According to SevenNet-l3i5 (machine-learned potential), Ti3Ni2 (space group P-3m1) has an enthalpy of formation of -0.2 eV/atom.